{"compound": "tetragonal Mn2PdGe", "space_group": "#123", "method": "r²SCAN", "volume [Å³ per atom]": 15}
{"compound": "Sc2SbBi", "space_group": "P63/mmc", "method": "BEEF-vdW", "volume [Å³ per atom]": 27}
{"compound": "BaLaCuSe4", "space_group": "I4mm", "method": "MACE-MPA-0 (machine-learned potential)", "remark": "without LO-TO splitting", "highest zone-center phonon [cm⁻¹]": 190}
{"compound": "cubic La3CaAu", "space_group": "#221", "method": "GGA-PBEsol", "volume [Å³ per atom]": 40}
{"compound": "tetragonal CuTlSe2", "space_group": "#122", "method": "GGA-PBEsol", "bulk modulus [GPa]": 56}
{"compound": "rhombohedral Sn4SSeTe2", "space_group": "#160", "system": "+1.2% biaxial strain parallel to (11-20)", "method": "revPBE0", "volume [Å³ per atom]": 31}
{"compound": "chalcopyrite zinc silicon nitride", "system": "+3% biaxial strain parallel to (110)", "method": "mBEEF", "energy relative to the unstrained cell [meV/atom]": 26.17, "mean in-plane stress, positive in tension [GPa]": 12.52}
{"compound": "Ca4Nb2O9", "space_group": "P63/m", "method": "DD-RSH-CAM", "calculated band gap [eV]": 7.3}